manganese ruthenium bromide (MnRuBr6) (C2/m), -2.4% (010) biaxial strain / MVS / N(E) within ~0.2 eV of E_F 0.393 states/eV per atom / spin polarisation in the vicinity of the Fermi level -27.36 % / largest on-site spin moment 4.380 Bohr magnetons
Pt2Pd2GeSi3 (Pm) / LDA / N(E) within ~0.2 eV of E_F 0.265 states/eV per atom
YScOS2 (P4/nmm) / PBEsol / calculated band gap 0.00 eV
cadmium tin zinc selenide (CdSnZnSe3) (P3m1) / r²SCAN / calculated band gap 0.00 eV